Calculated properties

At the HSE06 with spin-orbit coupling where it matters, at 300 K level, ilmenite-type ZnGeO3 shows a HSE06 electron DOS mass of 0.27 m0.
At the HSE06 with spin-orbit coupling where it matters, at 300 K level, Li2SbF5 (Cm) shows a HSE06 electron DOS mass of 3.03 m0.
According to HSE06 with spin-orbit coupling where it matters, at 300 K, In5P3S3 (Pmm2) has a HSE06 electron DOS mass of 0.16 m0.
According to HSE06 with spin-orbit coupling where it matters, at 300 K, Bi3SbO7 (Cmcm) (carriers: both) has a HSE06 electron DOS mass of 3.10 m0 and a hole density-of-states effective mass (HSE06) of 3.56 m0.
According to HSE06 with spin-orbit coupling where it matters, at 300 K, Sr2La2MgTi3O12 (P1) (carriers: electrons) has a HSE06 electron DOS mass of 1.97 m0.
According to HSE06 with spin-orbit coupling where it matters, at 300 K, Ag2MgSiS4 (Pc) (carriers: electrons) has a HSE06 electron DOS mass of 0.25 m0.
At the HSE06 with spin-orbit coupling where it matters, at 300 K level, ZnBeO2 (I-42d) shows a HSE06 electron DOS mass of 0.39 m0.
At the HSE06 with spin-orbit coupling where it matters, at 300 K level, orthorhombic ZnSiN2 (Pna21) (carriers: electrons) shows a HSE06 electron DOS mass of 0.35 m0.
At the HSE06 with spin-orbit coupling where it matters, at 300 K level, Tl2CdGeTe4 (I-42m) shows a HSE06 electron DOS mass of 0.65 m0.
At the HSE06 with spin-orbit coupling where it matters, at 300 K level, Tl2BeCl4 (P21/m) shows a HSE06 electron DOS mass of 0.98 m0.
According to HSE06 with spin-orbit coupling where it matters, at 300 K, ReAlGe (I4mm) has a HSE06 electron DOS mass of 0.61 m0.
At the HSE06 with spin-orbit coupling where it matters, at 300 K level, MoOF3 (Cmcm) (remark: without spin-orbit coupling) shows a HSE06 electron DOS mass of 2.57 m0.
According to HSE06 with spin-orbit coupling where it matters, at 300 K, TlSrCl3 (Cmcm) has a HSE06 electron DOS mass of 0.62 m0.
According to HSE06 with spin-orbit coupling where it matters, at 300 K, AgZn2GaSe4 (Cm) has a HSE06 electron DOS mass of 0.14 m0.
According to HSE06 with spin-orbit coupling where it matters, at 300 K, GaGeO3 (P-31m) has a HSE06 electron DOS mass of 0.30 m0.
According to HSE06 with spin-orbit coupling where it matters, at 300 K, rock salt InN has a HSE06 electron DOS mass of 0.10 m0.